{"compound": "a-HfO2 with an OH site density of 6.7 sites/nm²", "system": "reaction O-H* + Hf(NMe2)4 → O-Hf(NMe2)3* + HNMe2 (Hf(NMe2)4 = tetrakis(dimethylamido)hafnium) at a full inhibitor layer of dichlorodimethylsilane (bound by SiMe2Cl2 + H* → SiC2H6Cl* + HCl; 3.3 per nm²), 1.19 nm² supercell", "method": "optB88-vdW//r2SCAN+rVV10", "remark": "not checked against measurements; a surface atom is drawn up, over an unknown barrier; one patch of a glass that a learned potential made", "reaction energy from the separated reactants to the adsorbed products [eV]": 0.46, "overall reaction energy, separated reactants to separated products [eV]": 0.92}
{"compound": "TiN (100), bare", "system": "reaction RuO4 → RuO3* + O* at a full inhibitor layer of 2,2,6,6-tetramethyl-3,5-heptanedione (enol) (bound by Hthd → C11H19O2* + ½ H2; 1.7 per nm²), less one molecule per cell,, cell footprint 1.78 nm², gas pressure set to 10 Pa", "method": "transition-state theory on rev-vdW-DF2//r2SCAN+rVV10", "remark": "not checked against measurements; from a constrained structure, not a true saddle; its electronic state is in doubt; other bonds change too; with estimated vibrations", "log10 of the net turnover frequency in s⁻¹ at 150 °C, neglecting competing reactions": 4.3, "log10 of the net turnover frequency in s⁻¹ at 250 °C, neglecting competing reactions": 4.3, "log10 of the net turnover frequency in s⁻¹ at 350 °C, neglecting competing reactions": 4.2}
{"compound": "clean tungsten (110) surface", "system": "HfI4 adsorbed on a full inhibitor layer of butanethiol (bound by BuSH → C4H9S* + ½ H2; 6.1 per nm²), cell footprint 1.48 nm², gas pressure set to 10 Pa", "method": "transition-state theory on rev-vdW-DF2//r2SCAN+rVV10", "remark": "not checked against measurements; with estimated vibrations", "log10 of the equilibrium fractional coverage by the intact molecule at 250 °C, ignoring reactions": -11.0}
{"compound": "methylated amorphous SiO2 with 2.8 Si-CH3/nm² and 1.4 OH/nm² (model of SiOCH)", "system": "reaction Si(NCO)4 → SiC4N4O4(CH3)* (in which the surface's Si-C bond parts, with what it took from the surface in brackets), cell footprint 1.45 nm², gas pressure set to 10 Pa", "method": "transition-state theory on rev-vdW-DF2//r2SCAN+rVV10", "remark": "this method missed its lab check on sticking probabilities; one patch of a glass that a learned potential made; the slab may have a lower form; with estimated vibrations", "log10 of the net turnover frequency in s⁻¹ at 150 °C, neglecting competing reactions": -25.2, "log10 of the net turnover frequency in s⁻¹ at 250 °C, neglecting competing reactions": -20.9, "log10 of the net turnover frequency in s⁻¹ at 350 °C, neglecting competing reactions": -18.0, "log10 of the net turnover frequency in s⁻¹ at 450 °C, neglecting competing reactions": -15.9}